[our DFT code (PBE)] Au(111) with a lattice strain of +1%: center of the d band = -3.34 eV, min. ΔE_ex with the 2nd layer = 0.00 eV, deviation of OH above the scaling line = 0.10 eV, oxygen reduction overpotential = 0.667 V
[our DFT code (PBE)] Cu-covered Pd(111) at a strain of −2%: center of the d band = -1.80 eV, min. ΔE_ex with the 2nd layer = -0.43 eV, deviation of OH above the scaling line = -0.32 eV, oxygen reduction overpotential = 1.64 V
[VASP (RPBE)] −0.3% strained Ir(111) at 180 °C: center of the d band = -2.14 eV, min. ΔE_ex with the 2nd layer = 0.00 eV, E_ads,CO = -1.64 eV, stretching frequency ν(M–CO) at the on-top site = 521 cm^-1, ν_C–O (on-top CO) = 2060 cm^-1
[RPBE] Rh3Ni/Rh(111) (ε = −1%): center of the d band = -1.76 eV, min. ΔE_ex with the 2nd layer = 0.03 eV
[our DFT code (PBE)] Pd-covered Rh(111) at a strain of +2%: center of the d band = -2.15 eV, min. ΔE_ex with the 2nd layer = 0.43 eV, deviation of OH above the scaling line = 0.00 eV, oxygen reduction overpotential = 0.909 V
[RPBE] Au3Pd/Re(0001), 0 °C: center of the d band = -3.82 eV, min. ΔE_ex with the 2nd layer = 0.53 eV, E_ads,CO = -0.743 eV
[VASP (RPBE)] Pt(111) with a lattice strain of −1%: center of the d band = -2.02 eV, min. ΔE_ex with the 2nd layer = 0.00 eV, deviation of OH above the scaling line = 0.29 eV, oxygen reduction overpotential = 0.595 V, overpotential for H₂ evolution = 0.18 V
[our DFT code (PBE)] Rh3Ag/Ir(111) at −1% strain: center of the d band = -1.88 eV, min. ΔE_ex with the 2nd layer = 0.19 eV, deviation of OH above the scaling line = 0.03 eV, oxygen reduction overpotential = 1.38 V
[VASP (RPBE)] Rh(111) at −1% strain: center of the d band = -1.80 eV, min. ΔE_ex with the 2nd layer = 0.00 eV, oxygen reduction overpotential = 1.15 V, overpotential for H₂ evolution = 0.15 V
[RPBE] slab of Pd3Cu on Pt(111) with an interlayer of rhodium (strained by +1.5%): center of the d band = -1.91 eV
[our DFT code (PBE)] Pd3Zn on Ir(111) at 180 °C and +0.5% strain: center of the d band = -2.32 eV, min. ΔE_ex with the 2nd layer = 0.54 eV, ν_C–O (on-top CO) = 2055 cm^-1, degree of surface coverage by CO = 0.50 ML
[RPBE] Rh3Ge on Rh(111) at 285 °C and −2% strain: center of the d band = -1.82 eV, min. ΔE_ex with the 2nd layer = 0.74 eV, E_ads,CO = -1.57 eV
[VASP (RPBE)] Pd/Ni/Rh(111), 100 °C: center of the d band = -1.94 eV, min. ΔE_ex with the 2nd layer = 0.54 eV, stretching frequency ν(M–CO) at the on-top site = 388 cm^-1, degree of surface coverage by CO = 0.23 ML
[VASP (RPBE)] Rh/Ru(0001): center of the d band = -1.90 eV, min. ΔE_ex with the 2nd layer = 0.35 eV, deviation of OH above the scaling line = 0.01 eV, oxygen reduction overpotential = 1.16 V, overpotential for H₂ evolution = 0.10 V
[RPBE] Ni3Pd/Ni(111) (ε = −1.3%): center of the d band = -1.49 eV, min. ΔE_ex with the 2nd layer = 0.61 eV, deviation of OH above the scaling line = 0.02 eV
[our DFT code (PBE)] Os3Ge overlayer on the Os(0001) substrate at 285 °C: center of the d band = -1.73 eV, min. ΔE_ex with the 2nd layer = 1.75 eV, E_ads,CO = -1.90 eV, ν_C–O (on-top CO) = 2005 cm^-1